* 4H-SiC in P6_3mc, chlorine–beryllium complex (Cl_C–Be_Si), 4H structure, charge state -1, at the silicon site coordinated by 4 C at 1.88 to 1.89 Å and the carbon site coordinated by 4 Si at 1.88 to 1.90 Å: r²SCAN (remark: such values missed their lab check; the frozen core may make Si's shifts 10 to 20% too large) Si 2p core-electron binding energy shift ΔCEBE referenced to defect-free bulk (initial-state model, mean of 2 atoms at a distance of 2.8 Å from the defect centre) 0.66 eV, silicon 2p initial-state chemical shift in binding energy, referenced to the perfect lattice and averaged over the 2 atoms in the lower-valued of 2 distinct sets lying 3.1 Å from the centre of the defect -0.57 eV, average initial-state Si 2p core-level shift (CLS, binding-energy scale) from pristine bulk for 3 atoms in the shell 3.1 Å from the defect center, higher in value of the shell's 2 environments -0.38 eV, defect-induced change in the 2p binding energy of one silicon atom 3.2 Å from the center of the defect (initial-state model, relative to the perfect crystal) -1.00 eV, Si 2p core-electron binding energy shift ΔCEBE referenced to defect-free bulk (initial-state model, mean of 3 atoms at a distance of 3.7 Å from the defect centre) -0.50 eV